formula; case; functional; remark; thermochemical threshold energy at 0 K [eV]
Br-loss channel forming ZnH⁻ in DEA to gaseous ZnHBr; -; CCSD(T)//ωB97X-D3(BJ); not checked against measurements; 3.29
electron-induced heterolysis Ru(CO)(PF3) → Ru(CO)⁺ + PF3⁻ in the gas phase; -; CCSD(T)//ωB97X-D3(BJ); "not checked against measurements; some of this molecule's thresholds have a large triples correction; a ground state's spin is unsure"; 9.87
appearance of F⁺ from gaseous RuF(OH) under electron impact (co-products: Ru(OH) + 2 e⁻); -; PBE0-D3(BJ)//ωB97X-D3(BJ); not checked against measurements; 22.51
the gas-phase ion-pair formation e⁻ + Si(tBu)F2 → Si(tBu)F⁺ + F⁻ + e⁻; -; r²SCAN-D4//ωB97X-D3(BJ); not checked against measurements; 9.98
the gas-phase dissociative electron attachment e⁻ + IrO2I2 → IrO2I⁻ + I; -; CCSD(T)//ωB97X-D3(BJ); "not checked against measurements; some of this molecule's thresholds have a large triples correction"; -2.09
the gas-phase dissociative electron attachment e⁻ + SiH2(NHMe2) → SiH(NHMe2)⁻ (as loosely held pieces) + H; -; ωB97M-V//ωB97X-D3(BJ); not checked against measurements; 3.25
dissociative attachment (e + WS → W⁻ + S, gas phase); -; B2GP-PLYP-D3(BJ)//ωB97X-D3(BJ); "not checked against measurements; includes a large, rough spin-orbit shift; a ground state's spin is unsure; spin-contaminated"; 4.35
I-loss channel forming ReI3⁻ in DEA to gaseous ReI4; -; ωB97M-V//ωB97X-D3(BJ); not checked against measurements; -1.11
electron-impact ion-pair formation from gas-phase TiCl3(NSi2H6) yielding TiCl3⁻ and rearranged NSi2H6⁺; -; PBE0-D3(BJ)//ωB97X-D3(BJ); not checked against measurements; 7.49
the gas-phase dissociative electron attachment e⁻ + Si(OMe)2(OEt) → Si(OMe)2 + OEt⁻; -; B2GP-PLYP-D3(BJ)//ωB97X-D3(BJ); not checked against measurements; 1.23
the gas-phase ion-pair formation e⁻ + CHF=CF → CHFC⁺ + F⁻ + e⁻; parent molecule: 1,2-difluorovinyl radical; r²SCAN-D4//ωB97X-D3(BJ); not checked against measurements; 12.25
the gas-phase dissociative ionization e⁻ + SiH(OH)2 → Si(OH)2 + H⁺ + 2 e⁻; -; PBE0-D3(BJ)//ωB97X-D3(BJ); not checked against measurements; 15.43
dissociative electron attachment to gas-phase Al(O2CH)2 yielding rearranged Al(O2CH)⁻ and O2CH; -; B2GP-PLYP-D3(BJ)//ωB97X-D3(BJ); not checked against measurements; 3.92
fragmentation of a free RuO molecule into Ru⁺ + O⁻ by inelastic electron scattering; -; PBE0-D3(BJ)//ωB97X-D3(BJ); "not checked against measurements; includes a large, rough spin-orbit shift; an atom's spin-orbit lowering may be too small"; 10.62
the gas-phase ion-pair formation e⁻ + 1,2,4,5-C6H2F4 → C6HF4⁺ (SMILES Fc1[c]c(F)c(F)cc1F) + H⁻ + e⁻; parent molecule: 1,2,4,5-tetrafluorobenzene; B2GP-PLYP-D3(BJ)//ωB97X-D3(BJ); "not checked against measurements; a ground state's spin is unsure"; 13.95
gas-phase dissociative electron attachment e⁻ + InMe2(OPh) → InMe2⁻ + OPh; -; r²SCAN-D4//ωB97X-D3(BJ); not checked against measurements; 1.54
appearance of O⁺ from gaseous ReOF5 under electron impact (co-products: ReF5 + 2 e⁻); -; B2GP-PLYP-D3(BJ)//ωB97X-D3(BJ); not checked against measurements; 18.99
gas-phase dissociative ionization e⁻ + Hguan → CH3CHNC(N(CH3)2)NHCH(CH3)2 + CH3⁺ + 2 e⁻; parent molecule: N,N'-diisopropyl-N'',N''-dimethylguanidine; PBE0-D3(BJ)//ωB97X-D3(BJ); -; 13.05
fragmentation of a free NH molecule into N⁺ + H⁻ by inelastic electron scattering; -; r²SCAN-D4//ωB97X-D3(BJ); not checked against measurements; 17.55
gas-phase dissociative electron attachment e⁻ + SnMe2(iPr) → SnMe2 + iPr⁻; -; ωB97M-V//ωB97X-D3(BJ); not checked against measurements; 1.62
the gas-phase ion-pair formation e⁻ + S(OH)(OiPr) → S(OH)⁻ + OiPr⁺ (rearranged) + e⁻; -; PBE0-D3(BJ)//ωB97X-D3(BJ); not checked against measurements; 6.87
gas-phase ion-pair formation e⁻ + AsMe2(SMe) → AsMe(SMe)⁺ + CH3⁻ + e⁻; -; B2GP-PLYP-D3(BJ)//ωB97X-D3(BJ); not checked against measurements; 9.63
the gas-phase dissociative ionization e⁻ + MgH(OMe) → MgH⁺ + OCH3 + 2 e⁻; -; ωB97M-V//ωB97X-D3(BJ); not checked against measurements; 11.01
gas-phase ion-pair formation e⁻ + B(SiMe3)Cl2 → BCl2⁻ + SiMe3⁺ + e⁻; -; r²SCAN-D4//ωB97X-D3(BJ); not checked against measurements; 8.72